Computed values

At the MACE-MPA-0 (machine-learned potential) level, the (110) surface of ZrRuNiIn in F-43m (4.5 Å film) shows a surface energy σ of 1.33 J m⁻². At the HSE06 level, the neutral aluminum self-interstitial in rhombohedral Ag₃Al₄ in R3 (Al-rich limit, 28-atom supercell) (remark: doubtful: it includes the strain energy of another functional's geometry) shows a formation energy of 2.46 eV.